Computed values

| Compound | Space group | Theory | Lowest zone-centre optic mode frequency (negative when imaginary) [cm-1] |
|---|---|---|---|
| ScZrSi2Sb2 | P4mm | HSE06 | 97.04 |